Computed values

Crystal & Space group & Case & measured & Functional & Remark & Result \\
\hline
AuPdZn2 & Fm-3m & - & - & PBE & - & N(E) within ~0.2 eV of EF 0.322 states/eV per atom; average band velocity magnitude at EF 11.13 10⁵ m/s \\
Pt3 Se2 Te4 & C2/m & 50% unlike-species pairs, C2/m ordering & - & optB88-vdW & - & N(E) within ~0.2 eV of EF 0.300 states/eV per atom \\
C1 Ge1 Si1 Sn1 & R3m & - & - & LAK & - & N(E) within ~0.2 eV of EF 0.321 states/eV per atom; average band velocity magnitude at EF 9.174 10⁵ m/s \\
Al2 C3 Ta5 & R-3m & under an applied pressure of 4 GPa & - & PBE & - & N(E) within ~0.2 eV of EF 0.187 states/eV per atom \\
Pd & Fm-3m & - & - & LDA & - & N(E) within ~0.2 eV of EF 2.149 states/eV per atom; average band velocity magnitude at EF 2.970 10⁵ m/s \\
N4 Nb1 W2 Zr1 & Pmm2 & -0.5% biaxial strain parallel to (001) & - & PBEsol & - & N(E) within ~0.2 eV of EF 0.255 states/eV per atom; strain energy Es 1.180 meV/atom; mean in-plane stress (negative in compression) -3.382 GPa \\
Ga2 In1 N4 Y1 & Pmmm & under an applied pressure of 15 GPa & - & PBEsol & doubtful & N(E) within ~0.2 eV of EF 0.099 states/eV per atom \\
Hf1 N1 O1 Zr1 & R3m & - & - & LDA & - & N(E) within ~0.2 eV of EF 0.371 states/eV per atom; average band velocity magnitude at EF 7.059 10⁵ m/s \\
Ag1 B2 C2 Cu1 & P-3m1 & - & - & PBEsol & - & N(E) within ~0.2 eV of EF 0.181 states/eV per atom \\
N3 Ti2 Zr1 & Immm & -0.5% biaxial strain parallel to (010) & - & AM05 & - & N(E) within ~0.2 eV of EF 0.413 states/eV per atom \\
hcp Lu & - & - & - & WC & - & N(E) within ~0.2 eV of EF 1.632 states/eV per atom; average band velocity magnitude at EF 3.104 10⁵ m/s \\
Au1 Hf2 & I4/mmm & +1.5% biaxial strain parallel to (001) & - & SCAN & - & N(E) within ~0.2 eV of EF 0.399 states/eV per atom; average band velocity magnitude at EF 4.638 10⁵ m/s \\
Al1 S2 Se2 Ta1 & - & 2D form & - & PBE & - & N(E) within ~0.2 eV of EF 0.181 states/eV per atom \\
C3 Ge2 Si5 & I-4m2 & - & - & PBEsol & - & N(E) within ~0.2 eV of EF 0.220 states/eV per atom \\
Ba2 Hf1 Te4 & I4/mmm & under biaxial strain of +2.4% in the (001) plane, other dimensions fixed & - & PBE & doubtful & N(E) within ~0.2 eV of EF 0.089 states/eV per atom \\
LiFeS2 & P-3m1 & +3.6% shear strain between [0001] and [1-100] & - & PBE & - & N(E) within ~0.2 eV of EF 0.828 states/eV per atom; average band velocity magnitude at EF 1.274 10⁵ m/s; near-EF spin polarization -97.19 %; maximum site-projected spin moment 0.946 μ_B \\
C2 Ga1 Mn6 Sn1 & P4/mmm & - & - & rSCAN & - & N(E) within ~0.2 eV of EF 0.721 states/eV per atom; near-EF spin polarization -35.26 %; maximum site-projected spin moment 2.838 μ_B \\
Mo3 Nb2 & C2/m & - & - & PBEsol & - & N(E) within ~0.2 eV of EF 0.539 states/eV per atom \\
L21 ZnCo2Ge & - & - & - & r2SCAN & - & N(E) within ~0.2 eV of EF 0.597 states/eV per atom; average band velocity magnitude at EF 2.579 10⁵ m/s \\
Co5 Nb1 Ta2 Ti2 & P4/mmm & under biaxial strain of +3% in the (110) plane, other dimensions fixed & - & r2SCAN & - & N(E) within ~0.2 eV of EF 1.135 states/eV per atom \\
Re1 Se10 Sn2 Ti2 & - & 2D form & - & r2SCAN & - & N(E) within ~0.2 eV of EF 0.350 states/eV per atom; near-EF spin polarization 11.27 %; maximum site-projected spin moment 1.001 μ_B \\
Nb1 O4 W1 & Cmmm & -1.2% biaxial strain parallel to (001) & - & LDA & - & N(E) within ~0.2 eV of EF 0.491 states/eV per atom \\
CuAgInSn & P3m1 & +1% biaxial strain in the (10-10) plane & - & PBEsol & - & N(E) within ~0.2 eV of EF 0.379 states/eV per atom; average band velocity magnitude at EF 9.623 10⁵ m/s; strain energy Es 1.019 meV/atom; mean in-plane stress (negative in compression) 1.031 GPa \\
S3 Se1 Ta1 W1 & - & 2D form & - & PBE & - & N(E) within ~0.2 eV of EF 0.480 states/eV per atom; mean 2D Young's modulus 113.9 N/m \\
P1 S2 Sb1 Ta2 & Cm & sheared by +0.75% between the [010] and [100] axes & - & PBE & - & N(E) within ~0.2 eV of EF 0.339 states/eV per atom; strain energy Es 0.168 meV/atom; shear stress τ 0.384 GPa \\
bcc Fe & - & under biaxial strain of +3% in the (001) plane, other dimensions fixed & unstrained Fe (bcc, Im-3m): ordered moment 2.22 μB (for Fe, polarised neutron diffraction) & LDA & - & N(E) within ~0.2 eV of EF 1.036 states/eV per atom; average band velocity magnitude at EF 4.000 10⁵ m/s; near-EF spin polarization 39.51 %; maximum site-projected spin moment 2.037 μ_B; strain energy Es 29.40 meV/atom; mean in-plane stress (negative in compression) 14.22 GPa \\
B2 Fe3 Ni1 & Fmm2 & +2% biaxial strain parallel to (001) & - & r2SCAN & - & N(E) within ~0.2 eV of EF 0.401 states/eV per atom; near-EF spin polarization -33.15 %; maximum site-projected spin moment 2.480 μ_B \\
NbMoSe3S & - & sheet & - & PBEsol & - & N(E) within ~0.2 eV of EF 0.527 states/eV per atom \\
ScNbSe6 & - & sheet & - & PBE & doubtful & N(E) within ~0.2 eV of EF 0.307 states/eV per atom \\
Fe1 Ni2 Pt1 & Pmmm & -0.8% biaxial strain parallel to (001) & - & PBEsol & - & N(E) within ~0.2 eV of EF 1.042 states/eV per atom; average band velocity magnitude at EF 2.732 10⁵ m/s; near-EF spin polarization -52.92 %; maximum site-projected spin moment 2.809 μ_B; strain energy Es 1.632 meV/atom; mean in-plane stress (negative in compression) -2.887 GPa \\
HfTiCo3GeSi3 & Pm & - & - & LAK & - & N(E) within ~0.2 eV of EF 0.614 states/eV per atom \\
B2 Fe1 Ni1 & Pmc21 & - & - & TPSS & doubtful: the average over energy may be far from the value at the Fermi level itself, and can even change the other way & N(E) within ~0.2 eV of EF 0.306 states/eV per atom \\